According to RPBE on r2SCAN+rVV10 geometries, a polar Pca2_1 Hf0.5Zr0.5O2(001) slab between the (110) faces of two molybdenum electrodes shorted together (8 cation planes thick, ordered alloy, bcc Mo strained to fit the film, abrupt single-domain model, polarization counted from cubic fluorite, with Mg in place of all the outermost cations and 1 O removed for each outermost cation at its top interface, at the top electrode) (remark: the same calculation in r2SCAN+rVV10 missed its lab check; includes any change in the interface's bonding) has a switching-induced shift of the electron injection barrier (P away from minus toward the electrode) of 0.13 eV.
At the PBEsol on HSE06 geometries level, the Be-P pair (Be_Si–P_Si) in 4H-silicon carbide (4H polytype, charge 0, spin 1/2, on the hexagonal site of Si and the quasi-cubic site of Si, about C1 symmetry, nucleus: C with 3 Si at 1.86 Å, with the most spin) shows a ¹³C Fermi contact term a of 46.0 MHz, a b(¹³C) (where A∥ = a + 2b) of 38.9 MHz and a Voronoi spin population of the atom of 0.426 electrons.
At the r2SCAN on HSE06 geometries level, an Ir dopant on a Ga site (Ir_Ga) in zincblende gallium arsenide (charge +1, spin 1/2, about C3v symmetry, nucleus: Ga with 4 As at 2.45 to 2.46 Å, 7.97 Å from the atom with the most spin, mean of 3 alike) (remark: sensitive to the k-mesh; rough, as it's sensitive to the k-mesh; the isotropic part lacks core polarization; in a test radical the isotropic part was over 25% off the all-electron value) shows an isotropic hf interaction constant a of ⁶⁹Ga of 25.8 MHz and an axial hyperfine coupling constant b of ⁶⁹Ga (with A∥ = a + 2b) of 1.33 MHz.
According to PBEsol on HSE06 geometries, Be on C's site next to a vacancy of C in C in Fd-3m (charge +1, spin 1/2, about Cs symmetry, nucleus: C with 4 C at 1.54 to 1.56 Å, 2.43 Å from the atom with the most spin, mean of 2 alike) (remark: may not be the lowest state of this charge) has a ¹³C Fermi contact term a of 9.74 MHz, a b(¹³C) (where A∥ = a + 2b) of 2.42 MHz and a Voronoi spin population of the atom of 0.018 electrons.
At the PBEsol ΔSCF on HSE06 geometries level, a Zn atom (bonded to 4 O at 1.92 to 2.07 Å; 3.6 Å from the defect's centre; 1.2 Å into the amorphous HfO2 from the interface) at an O vacancy (charge +2; 2.4 Å into the amorphous InGaZnO4 from the interface) in a stack of bilayer of a-HfO2 on top of a-InGaZnO4 (remark: atoms' shifts narrowly missed their lab check; one small model of the interface; includes a wider rearrangement of the stack; atoms move off their sites) shows a Zn 2p chemical shift relative to the same atom in the absence of the defect of 0.39 eV, a Zn 2p initial-state shift referenced to the same atom without the defect of 0.46 eV and a ΔEB^final(Zn 2p), screening term only, vs. the same atom without the defect of -0.07 eV.
According to r²SCAN, a Ga atom (bonded to 4 O; 3.02 Å from the defect) at interstitial H (charge -1; as a hydroxyl; nearest metals Ga at 2.3 Å, Zn at 2.6 Å, Ga at 2.6 Å, In at 2.8 Å and Zn at 2.9 Å) in amorphous mixed oxide of indium, gallium and zinc in the atomic proportions 1:4:1 (remark: such values missed their lab check; a learned potential made the glass; metals trap two of the electrons, and in HSE06 such forms are almost never as stable as charge +1; includes a lasting rearrangement of the glass) has a ⁷¹Ga quadrupolar coupling constant C_Q of -14.7 MHz and an asymmetry parameter of the nuclear quadrupole interaction of 0.54.
At the HSE level, S on Ge's site next to a vacancy of Ge in diamond-cubic Ge in Fd-3m (net spin 0 μB at charge 0 and 1 μB at charge -1) (remark: the spin is unsure; depends on the cell's size) shows a ΔQ (0/-1) of 2.82 amu^½ Å and a largest shift in atomic position between the relaxed 0 and -1 charge states of 0.13 Å.
According to rev-vdW-DF2, the reaction SiH2Cl2* → SiH2Cl* + Cl* on Co/Si-terminated CoSi(100) precovered with 3.2 Me-amd per nm² (1.56 nm² cell, Me-amd: N,N'-dimethylacetamidinate) (remark: this method missed its lab check on clean surfaces' barriers; the layer has a lower arrangement that the search missed; it binds differently on the clean surface; the clean surface's cell may differ in width) has a transition-state destabilization relative to the clean surface, both energies referenced to the gas (positive = less stable) of 1.17 eV.